Simulation summary

r²SCAN run on NbMo5Pt2 (P-4m2, No. 115), neutral molybdenum-site vacancy (VMo) (site 1 of 2), 32-atom supercell, elemental reference states finished: formation energy = 1.68 eV
PBEsol run on CaAu2Al (Pnma, No. 62) finished: density of states within about 0.4 eV of the Fermi level = 0.353 states/eV per atom